MnCrTi2O6 (R3)
functional: DFT (PBEsol)
remark: not the ground state
energy of formation: -2.5 eV/atom

Ge2SiN4 (No. 9)
functional: SevenNet-0 (machine-learned potential)
energy of formation: -0.4 eV/atom

Zn3GeO4 (No. 160)
functional: DFT (PBE)
remark: doubtful: it includes the strain energy of another functional's geometry
energy of formation: -1.2 eV/atom

InGa7P8 (No. 156)
functional: DFT (LDA)
energy of formation: -0.4 eV/atom

CsMnTlO3 (No. 63)
functional: PBE+U
energy of formation: -1.5 eV/atom

MgCdSn2O4 (No. 6)
functional: r²SCAN+rVV10
remark: doubtful: it includes the strain energy of another functional's geometry
energy of formation: -1.7 eV/atom

MnFePt2 (No. 47)
functional: DFT (r2SCAN)
remark: doubtful: it includes the strain energy of another functional's geometry
energy of formation: -0.5 eV/atom

CdZn5S5Se (P3m1)
functional: revPBE+D3(BJ)
energy of formation: -0.8 eV/atom

Y2ScAlN4 (No. 10)
functional: DFT (LDA)
energy of formation: -1.9 eV/atom

CrFePtNi (No. 99)
functional: DFT (PBE)
energy of formation: -0.1 eV/atom

SnBrCl (No. 129)
functional: DFT (LDA)
energy of formation: -1.1 eV/atom

GeSi3C3Sn (No. 156)
functional: DFT (LDA)
remark: doubtful: it includes the strain energy of another functional's geometry
energy of formation: 0.0 eV/atom